MoWO5 in I4mm | DFT-LDA | electronic DOS in a window of about ±0.2 eV centered on the Fermi energy 0.403 states/eV per atom
Cd₂STe in R3̄m, #166 | DFT-LDA | C13 55.48 GPa | C33 106.2 GPa | C44 36.62 GPa | ν_H 0.323 | aggregate compressional wave velocity V_P 3.989 km/s | transverse acoustic velocity v_T in polycrystalline form 2.041 km/s